When Ag on Ga's site in zinc-blende GaAs in F-43m (charge -1, spin 1/2, about C1 symmetry, nucleus: As with 4 Ga at 2.46 to 2.47 Å, 3.96 Å from the atom with the most spin) is calculated with HSE06 (remark: sensitive to the k-mesh; the isotropic part lacks core polarization; in a test radical the isotropic part was over 25% off the all-electron value), the isotropic ⁷⁵As hyperfine coupling a is 25.0 MHz and the axial ⁷⁵As hyperfine coupling b (A∥ = a + 2b) is 17.2 MHz.